Simulation summary

initially bare monoclinic HfO2(-111), then modified (O replaced by 2 Cl: 3.1 per nm²), recoil ejection of HfCl from the surface, kick along the outward normal to the group HfCl as a whole with ligands that it shared with its neighbours, which has 4 Hf-O, 1 Hf-Cl and 1 Cl-Hf bonds to the surface and whose Hf lies 2.33 Å below the highest atom, 1.31 nm² cell at 0 K, one trajectory after a recoil of 25.31 eV, the departing fragment being the kicked atoms with any ligands that hung on them, less any that have broken away; r²SCAN molecular dynamics; surface-ward force on the departing fragment at 338.8 fs 1.53 eV/Å